Simulation summary

[DFT (r2SCAN)] amorphous In-Zn oxide (In:Zn = 1:2), Zn atom (bonded to 4 O; 3.50 Å from the defect) at an O vacancy holding one H (charge +1; as H on metal; the missing O was bonded to 4 In; nearest metals In at 1.9 Å, In at 2.2 Å, In at 2.5 Å, Zn at 2.9 Å and In at 2.9 Å) (remark: not checked against measurements; a learned potential made the glass; without the cell's charged background, about 0.2 eV higher per unit of positive charge; with the core hole its sign may differ): initial-state contribution to the Zn 1s binding energy shift from the average over Zn atoms in the defect-free film = -0.08 eV, ΔEB(Zn 1s, initial state) with respect to the same site in the defect-free cell = 0.05 eV
[DFT (r2SCAN)] amorphous indium gallium zinc oxide with an atomic ratio of In:Ga:Zn = 2:1:2, Zn atom (bonded to 4 O; 3.30 Å from the defect) at interstitial H (charge -1; as a hydroxyl; nearest metals Zn at 2.4 Å, In at 2.5 Å, Zn at 2.7 Å, Zn at 2.7 Å and In at 2.9 Å) (remark: not checked against measurements; a learned potential made the glass; metals trap two of the electrons, and in HSE06 such forms are almost never as stable as charge +1; includes a lasting rearrangement of the glass; without the cell's charged background, about 0.2 eV higher per unit of positive charge; with the core hole its sign may differ): initial-state contribution to the Zn 1s binding energy shift from the average over Zn atoms in the defect-free film = 0.60 eV, ΔEB(Zn 1s, initial state) with respect to the same site in the defect-free cell = 0.17 eV
[DFT (r2SCAN)] amorphous indium gallium zinc oxide with an atomic ratio of In:Ga:Zn = 4:2:3, Zn atom (bonded to 4 O; 3.86 Å from the defect) at an O vacancy holding one H (charge +1; as H on metal; the missing O was bonded to 3 In and 1 Zn; nearest metals In at 1.9 Å, Zn at 2.0 Å, In at 2.5 Å, In at 3.1 Å and Zn at 3.5 Å) (remark: not checked against measurements; a learned potential made the glass; without the cell's charged background, about 0.2 eV higher per unit of positive charge; with the core hole its sign may differ): initial-state contribution to the Zn 1s binding energy shift from the average over Zn atoms in the defect-free film = 0.28 eV, ΔEB(Zn 1s, initial state) with respect to the same site in the defect-free cell = -0.08 eV
[DFT (r2SCAN)] amorphous indium gallium zinc oxide with an atomic ratio of In:Ga:Zn = 10:1:1, Zn atom (bonded to 5 O; 3.46 Å from the defect) at interstitial H (charge -1; as H on metal; nearest metals In at 1.8 Å, In at 1.9 Å, Ga at 3.1 Å, Ga at 3.3 Å and In at 3.3 Å) (remark: not checked against measurements; a learned potential made the glass; usually not the lowest form at this charge; includes a lasting rearrangement of the glass; without the cell's charged background, about 0.2 eV higher per unit of positive charge; with the core hole its sign may differ): initial-state contribution to the Zn 1s binding energy shift from the average over Zn atoms in the defect-free film = -0.46 eV, ΔEB(Zn 1s, initial state) with respect to the same site in the defect-free cell = -0.06 eV
[DFT (r2SCAN)] amorphous InGaZnO4 (cooled at 270 K/ps), Zn atom (bonded to 4 O; 3.34 Å from the defect) at interstitial H (charge -1; as H on metal; nearest metals Zn at 1.6 Å, Ga at 2.4 Å, Ga at 2.6 Å, Zn at 3.3 Å and Zn at 3.4 Å) (remark: not checked against measurements; a learned potential made the glass; usually not the lowest form at this charge; includes a lasting rearrangement of the glass; without the cell's charged background, about 0.2 eV higher per unit of positive charge; with the core hole its sign may differ): initial-state contribution to the Zn 1s binding energy shift from the average over Zn atoms in the defect-free film = 0.28 eV, ΔEB(Zn 1s, initial state) with respect to the same site in the defect-free cell = -0.06 eV
[DFT (r2SCAN)] amorphous indium gallium zinc oxide with an atomic ratio of In:Ga:Zn = 1:3:6, Zn atom (bonded to 4 O; to 5 O without the defect; 2.18 Å from the defect) at an O vacancy (charge +2; the missing O was bonded to 4 Zn; nearest metals Zn at 2.2 Å, Zn at 2.3 Å, Zn at 2.5 Å, Zn at 2.6 Å and Zn at 2.7 Å) (remark: not checked against measurements; a learned potential made the glass; without the cell's charged background, about 0.2 eV higher per unit of positive charge; with the core hole its sign may differ): initial-state contribution to the Zn 1s binding energy shift from the average over Zn atoms in the defect-free film = 0.73 eV, ΔEB(Zn 1s, initial state) with respect to the same site in the defect-free cell = 0.80 eV
[DFT (r2SCAN)] amorphous Ga-Zn mixed oxide with a molar Ga-to-Zn ratio of 1:5, Zn atom (bonded to 5 O; 3.62 Å from the defect) at an O vacancy holding one H (charge -1; as H on metal; the missing O was bonded to 4 Zn; nearest metals Zn at 1.7 Å, Zn at 2.1 Å, Zn at 2.2 Å, Zn at 2.7 Å and Ga at 3.1 Å) (remark: not checked against measurements; a learned potential made the glass; it may ionize in a larger cell; metals trap two of the electrons, and in HSE06 such forms are almost never as stable as charge +1; without the cell's charged background, about 0.2 eV higher per unit of positive charge; with the core hole its sign may differ): initial-state contribution to the Zn 1s binding energy shift from the average over Zn atoms in the defect-free film = -0.18 eV, ΔEB(Zn 1s, initial state) with respect to the same site in the defect-free cell = -0.05 eV
[DFT (r2SCAN)] amorphous In-Zn mixed oxide with a molar In-to-Zn ratio of 1:3, Zn atom (bonded to 4 O; 3.29 Å from the defect) at interstitial H (charge -1; as H on metal; nearest metals Zn at 1.7 Å, Zn at 1.8 Å, In at 2.7 Å, Zn at 2.7 Å and Zn at 2.9 Å) (remark: not checked against measurements; a learned potential made the glass; usually not the lowest form at this charge; without the cell's charged background, about 0.2 eV higher per unit of positive charge; with the core hole its sign may differ): initial-state contribution to the Zn 1s binding energy shift from the average over Zn atoms in the defect-free film = -0.24 eV, ΔEB(Zn 1s, initial state) with respect to the same site in the defect-free cell = 0.07 eV
[DFT (r2SCAN)] amorphous indium gallium zinc oxide with an atomic ratio of In:Ga:Zn = 5:1:6, Zn atom (bonded to 4 O; 2.88 Å from the defect) at an O vacancy holding two H (charge +2; as one H on metal and a hydroxyl; the missing O was bonded to 2 In and 1 Ga; nearest metals Ga at 1.7 Å, In at 2.1 Å, Zn at 3.2 Å, In at 3.3 Å and Zn at 3.4 Å) (remark: not checked against measurements; a learned potential made the glass; without the cell's charged background, about 0.2 eV higher per unit of positive charge; with the core hole its sign may differ): initial-state contribution to the Zn 1s binding energy shift from the average over Zn atoms in the defect-free film = -0.09 eV, ΔEB(Zn 1s, initial state) with respect to the same site in the defect-free cell = 0.06 eV
[DFT (r2SCAN)] amorphous In-Ga-Zn oxide (In:Ga:Zn = 2:1:3), Zn atom (bonded to 4 O; 1.74 Å from the defect) at an O vacancy holding two H (charge +2; as one H on metal and a hydroxyl; the missing O was bonded to 1 In and 3 Zn; nearest metals Zn at 1.7 Å, Zn at 2.2 Å, Zn at 2.2 Å, In at 2.5 Å and Zn at 3.0 Å) (remark: not checked against measurements; a learned potential made the glass; without the cell's charged background, about 0.2 eV higher per unit of positive charge; with the core hole its sign may differ): initial-state contribution to the Zn 1s binding energy shift from the average over Zn atoms in the defect-free film = 0.49 eV, ΔEB(Zn 1s, initial state) with respect to the same site in the defect-free cell = 0.52 eV
[DFT (r2SCAN)] amorphous Ga-Zn oxide (Ga:Zn = 5:1), Zn atom (bonded to 4 O; 3.95 Å from the defect) at an O vacancy holding two H (charge 0; as two H on metals; the missing O was bonded to 2 Ga and 2 Zn; nearest metals Zn at 1.8 Å, Ga at 2.0 Å, Ga at 2.1 Å, Zn at 2.3 Å and Ga at 3.3 Å) (remark: not checked against measurements; a learned potential made the glass; with the core hole its sign may differ): initial-state contribution to the Zn 1s binding energy shift from the average over Zn atoms in the defect-free film = -0.54 eV, ΔEB(Zn 1s, initial state) with respect to the same site in the defect-free cell = -0.05 eV
[DFT (r2SCAN)] amorphous indium gallium zinc oxide with an atomic ratio of In:Ga:Zn = 1:3:2, Zn atom (bonded to 4 O; 3.31 Å from the defect) at an O vacancy holding two H (charge 0; as two H on metals; the missing O was bonded to 2 Ga and 1 Zn; nearest metals Ga at 1.9 Å, Ga at 2.0 Å, Zn at 2.2 Å, Ga at 3.1 Å and Ga at 3.2 Å) (remark: not checked against measurements; a learned potential made the glass; with the core hole its sign may differ): initial-state contribution to the Zn 1s binding energy shift from the average over Zn atoms in the defect-free film = -0.51 eV, ΔEB(Zn 1s, initial state) with respect to the same site in the defect-free cell = -0.07 eV
[DFT (r2SCAN)] amorphous indium gallium zinc oxide with an atomic ratio of In:Ga:Zn = 3:2:1, Zn atom (bonded to 4 O; 3.92 Å from the defect) at an O vacancy (charge +2; the missing O was bonded to 4 In; nearest metals In at 2.4 Å, In at 2.6 Å, In at 2.6 Å, In at 2.7 Å and Ga at 3.8 Å) (remark: not checked against measurements; a learned potential made the glass; without the cell's charged background, about 0.2 eV higher per unit of positive charge; with the core hole its sign may differ): initial-state contribution to the Zn 1s binding energy shift from the average over Zn atoms in the defect-free film = -0.57 eV, ΔEB(Zn 1s, initial state) with respect to the same site in the defect-free cell = 0.05 eV
[DFT (r2SCAN)] amorphous indium gallium zinc oxide with an atomic ratio of In:Ga:Zn = 2:2:1, Zn atom (bonded to 4 O; 3.14 Å from the defect) at interstitial H (charge -1; as a hydroxyl; nearest metals In at 2.6 Å, In at 2.6 Å, In at 2.8 Å, Zn at 3.1 Å and In at 3.2 Å) (remark: not checked against measurements; a learned potential made the glass; metals trap two of the electrons, and in HSE06 such forms are almost never as stable as charge +1; includes a lasting rearrangement of the glass; without the cell's charged background, about 0.2 eV higher per unit of positive charge; with the core hole its sign may differ): initial-state contribution to the Zn 1s binding energy shift from the average over Zn atoms in the defect-free film = 0.28 eV, ΔEB(Zn 1s, initial state) with respect to the same site in the defect-free cell = 0.07 eV
[DFT (r2SCAN)] amorphous Ga-Zn mixed oxide with a molar Ga-to-Zn ratio of 1:1, Zn atom (bonded to 4 O; 3.46 Å from the defect) at an O vacancy holding one H (charge -1; as H on metal; the missing O was bonded to 2 Ga and 1 Zn; nearest metals Ga at 1.9 Å, Zn at 1.9 Å, Ga at 2.4 Å, Zn at 3.2 Å and Ga at 3.3 Å) (remark: not checked against measurements; a learned potential made the glass; metals trap two of the electrons, and in HSE06 such forms are almost never as stable as charge +1; without the cell's charged background, about 0.2 eV higher per unit of positive charge; with the core hole its sign may differ): initial-state contribution to the Zn 1s binding energy shift from the average over Zn atoms in the defect-free film = -0.35 eV, ΔEB(Zn 1s, initial state) with respect to the same site in the defect-free cell = -0.01 eV
[DFT (r2SCAN)] amorphous indium gallium zinc oxide with an atomic ratio of In:Ga:Zn = 1:1:2, Zn atom (bonded to 4 O; 3.72 Å from the defect) at interstitial H (charge -1; as a hydroxyl; nearest metals Zn at 2.4 Å, Zn at 2.5 Å, Zn at 2.6 Å, In at 2.8 Å and Zn at 3.1 Å) (remark: not checked against measurements; a learned potential made the glass; it may ionize in a larger cell; metals trap two of the electrons, and in HSE06 such forms are almost never as stable as charge +1; without the cell's charged background, about 0.2 eV higher per unit of positive charge; with the core hole its sign may differ): initial-state contribution to the Zn 1s binding energy shift from the average over Zn atoms in the defect-free film = -0.13 eV, ΔEB(Zn 1s, initial state) with respect to the same site in the defect-free cell = 0.11 eV
[DFT (r2SCAN)] amorphous indium gallium zinc oxide with an atomic ratio of In:Ga:Zn = 1:1:4, Zn atom (neighbours O at 1.97, 1.97, 2.03 and 2.06 Å; nearest metal In at 3.07 Å), sample 2, generated by quenching, no defect introduced (remark: not checked against measurements; a learned potential made the glass): initial-state contribution to the Zn 1s binding energy shift from the average over Zn atoms in the defect-free film = 0.11 eV
[DFT (r2SCAN)] amorphous Ga-Zn mixed oxide with a molar Ga-to-Zn ratio of 1:2, Zn atom (bonded to 4 O; 3.79 Å from the defect) at an O vacancy (charge 0; the missing O was bonded to 1 Ga and 2 Zn; nearest metals Ga at 1.5 Å, Zn at 1.6 Å, Zn at 2.0 Å, Ga at 3.1 Å and Zn at 3.6 Å) (remark: not checked against measurements; a learned potential made the glass; with the core hole its sign may differ): initial-state contribution to the Zn 1s binding energy shift from the average over Zn atoms in the defect-free film = 0.39 eV, ΔEB(Zn 1s, initial state) with respect to the same site in the defect-free cell = -0.01 eV
[DFT (r2SCAN)] amorphous In-Zn mixed oxide with a molar In-to-Zn ratio of 1:1, Zn atom (bonded to 4 O; 3.55 Å from the defect) at an O vacancy holding one H (charge -1; as H on metal; the missing O was bonded to 2 In and 1 Zn; nearest metals In at 1.9 Å, Zn at 2.1 Å, In at 2.2 Å, In at 3.2 Å and Zn at 3.6 Å) (remark: not checked against measurements; a learned potential made the glass; the structure isn't a minimum in HSE06; it may ionize in a larger cell; metals trap two of the electrons, and in HSE06 such forms are almost never as stable as charge +1; without the cell's charged background, about 0.2 eV higher per unit of positive charge; with the core hole its sign may differ): initial-state contribution to the Zn 1s binding energy shift from the average over Zn atoms in the defect-free film = -0.23 eV, ΔEB(Zn 1s, initial state) with respect to the same site in the defect-free cell = 0.02 eV
[DFT (r2SCAN)] amorphous In-Zn mixed oxide with a molar In-to-Zn ratio of 1:5, Zn atom (bonded to 4 O; 3.79 Å from the defect) at an O vacancy (charge +2; the missing O was bonded to 4 Zn; nearest metals Zn at 2.0 Å, Zn at 2.4 Å, Zn at 2.4 Å, Zn at 2.5 Å and Zn at 3.2 Å) (remark: not checked against measurements; a learned potential made the glass; includes a lasting rearrangement of the glass; without the cell's charged background, about 0.2 eV higher per unit of positive charge; with the core hole its sign may differ): initial-state contribution to the Zn 1s binding energy shift from the average over Zn atoms in the defect-free film = 0.27 eV, ΔEB(Zn 1s, initial state) with respect to the same site in the defect-free cell = 0.23 eV
[DFT (r2SCAN)] amorphous indium gallium zinc oxide with an atomic ratio of In:Ga:Zn = 3:1:1, Zn atom (bonded to 4 O; to 5 O without the defect; 2.66 Å from the defect) at an O vacancy (charge +2; the missing O was bonded to 2 In and 2 Zn; nearest metals Zn at 2.2 Å, Zn at 2.7 Å, In at 2.9 Å, Ga at 3.1 Å and Ga at 3.1 Å) (remark: not checked against measurements; a learned potential made the glass; without the cell's charged background, about 0.2 eV higher per unit of positive charge; with the core hole its sign may differ): initial-state contribution to the Zn 1s binding energy shift from the average over Zn atoms in the defect-free film = -0.10 eV, ΔEB(Zn 1s, initial state) with respect to the same site in the defect-free cell = 0.01 eV
[DFT (r2SCAN)] amorphous indium gallium zinc oxide with an atomic ratio of In:Ga:Zn = 2:1:1, Zn atom (bonded to 4 O; 2.37 Å from the defect) at an O vacancy holding two H (charge +2; as one H on metal and a hydroxyl; the missing O was bonded to 3 In and 1 Zn; nearest metals Zn at 1.8 Å, In at 2.1 Å, In at 2.4 Å, In at 2.4 Å and Ga at 3.8 Å) (remark: not checked against measurements; a learned potential made the glass; without the cell's charged background, about 0.2 eV higher per unit of positive charge; with the core hole its sign may differ): initial-state contribution to the Zn 1s binding energy shift from the average over Zn atoms in the defect-free film = 0.14 eV, ΔEB(Zn 1s, initial state) with respect to the same site in the defect-free cell = 0.38 eV